DFT results

Zn substituting for Pt (Zn_Pt) (site 4 of 4) in Sn2CuPt9 (P4/mmm, No. 123) (1/18 substitution) was studied in r²SCAN, where its lattice constant a equals 3.955 angstrom, its cell parameter along the c axis equals 12.01 angstrom, its average nearest-neighbor distance at the 12-coordinate dopant site equals 2.784 angstrom and its change in cell volume per atom equals -0.149 %.

A neutral Si vacancy (V_Si) (site 1 of 4) in Sn5Ge3Si4 (P3m1, No. 156) (36-atom supercell, referenced to the pure elements) was studied in r²SCAN (remark: doubtful: a label or description may not fit the structure that was computed), where its defect formation enthalpy ΔHf equals 0.35 eV.

YLa4Ca (P4/mmm, No. 123) was studied in HSE, where its computed bandgap energy equals 0.00 eV.

A sheet of GeSbTe3 (R3m) (2 layers) was studied in HSE (remark: doubtful), where its near-Fermi-level density of states (DOS, window half-width ≈ 0.2 eV) equals 0.377 states/eV per atom.